DFT results

r2SCAN+rVV10 run on tetragonal NaInSnSe4 (space group I-4, no. 82) finished: splitting of the top two valence bands = 0.18 eV